Calculated properties

Task: estimate the r2SCAN+rVV10 on rescaled rev-vdW-DF2 geometries result for a single Zn-for-Ti substitution 4.2 Å under the Al-terminated (110) face of γ-phase TiAl (indexed on the four-atom unit cell) (remark: the same calculation in rev-vdW-DF2 missed its lab check on pure metals; the slab may have a lower magnetic state).
Answer: substitution energy of Zn for Ti relative to bulk Zn and bulk Ti 0.42 eV

Q: What does HSE give for osmium incorporated on the gallium sublattice in InGaZnO4 (No. 10) (Ga and Zn ordered in rows, charge +3, spin 1, about Cs symmetry, nucleus: O with 1 Os at 1.89 Å and 3 In at 2.30 to 2.39 Å, 1.89 Å from the atom with the most spin)?
A: The atomic p spin population ρp (PAW sphere) is 0.128 electrons.